Compound, Space group, Case, Method, Result
Heusler Co₂MnSi, Fm3̄m, "Al-for-Co substitution (AlCo), 1 in every 16 substituted", AM05, density of states within about 0.4 eV of the Fermi energy 0.423 states/eV per atom; spin polarisation near the Fermi level 33.45 %; net spin magnetization integrated over the cell 39.99 μ_B; highest spin magnetic moment among all atomic sites 2.994 μ_B
ZrPd14Au, P4/mmm, -, r2SCAN, density of states within about 0.4 eV of the Fermi energy 1.147 states/eV per atom